Calculated properties

formula  symmetry  functional  result
AlCdGaTe4  I-4, #82  r2SCAN+rVV10  volume 32.1 Å³ per atom
CaTm2O4  Fd-3m  r2SCAN+rVV10  volume 14.9 Å³ per atom
hypochlorous acid (HClO)  P212121, #19  r2SCAN+rVV10  density 1.57 g/cm³; energy above competing phases 178 meV/atom; cohesive energy 2.60 eV/atom
LiLuO8W2  P2/c, #13  r2SCANh  volume 11.2 Å³ per atom
LaNi2GaGe  I4mm  DFT-r2SCAN  shear modulus 28 GPa; Young's modulus 78 GPa
TlAgF4  I-4m2  r2SCAN+rVV10  energy of formation -1.67 eV per atom
CaMg3P4Zn2  P-3m1, #164  DFT-r2SCAN  density 3.16 g/cm³; energy above competing phases 38 meV/atom; cohesive energy 3.17 eV/atom
Mn2NaO4Rb  Pmmn, #59  r2SCAN+U+rVV10  net moment 0.00 μB per atom
ScVAl4  F-43m  DFT-r2SCAN  shear modulus 85 GPa; Young's modulus 197 GPa
KCoN  P63/mmc  DFT-r2SCAN  theoretical least direct gap 1.34 eV
FeIr3  P63/mmc, #194  DFT-r2SCAN  largest atomic moment 3.17 μB; magnetisation 0.00 T; size of the spin polarisation at Fermi level 0.0 %; lead of parallel spins over the best other order -68 meV per magnetic atom
Zn2P2S6  C2/m  DFT-PBEsol  volume 20.0 Å³ per atom
NaNiAs  P63/mmc  DFT-r2SCAN  volume 19.4 Å³ per atom
glaserite-type LuO8Rb3V2  -  DFT-HSE06  theoretical band gap 5.00 eV
CoSeO3·H2O  P21  r2SCAN+U  density 3.63 g/cm³
Si3O4Br2Cl2  I41  DFT-r2SCAN  volume 29.2 Å³ per atom